DFT results

We ran GGA-PBEsol on the band of the umbrella of CH3 bonded to C (3 modes per cell) at the reacting site after the step Si-H* + Hf(NEtMe)4 → Si-Hf(NEtMe)3* + HNEtMe on Si(111), with one H on each top Si atom (1.2 nm² cell) (remark: not checked against measurements; the product may have lower forms) and found that its infrared band strength per cell for out-of-plane polarisation is 0.1 km/mol.
We ran GGA-PBEsol on the band of the C-C stretch of CH bonded to two C (mixed with the bend of CH bonded to two C; skeletal bend at Si bonded to C and three O; the 3rd highest in wavenumber of 4 such; one mode per cell) at the reacting site after the step O-H* + SiPh(OMe)3 → O-SiPh(OMe)2* + MeOH on amorphous SiO₂ with a surface OH density of 4.1 nm⁻² (cell covering 1.5 square nanometres) (remark: not checked against measurements; one small patch, and a learned potential made the glass; the product may have lower forms) and found that its infrared band strength per cell for out-of-plane polarisation is 0.3 km/mol.